Calculated properties

glassy Na2Si2O5, reaction Na-O + HF → Na-F + H-O of one molecule with one Na-O bond, representative site with a 2.23 Å Na–O bond, target Na bound to 5 O, leaving O bound to 1 Si and 3 Na inclined at 97°, 97° and 134° to the bond, post-reaction / r2SCAN+rVV10 (remark: a learned potential made the glass; other bonds change too; the molecule falls apart with no barrier; the attacked bond doesn't fully break) / Bader charge on the attacked Na atom: 0.87 e / Bader charge of the leaving oxygen: -1.55 e / net Bader charge on the reacting molecule's F: -0.83 e / transferred-H Bader charge: 0.67 e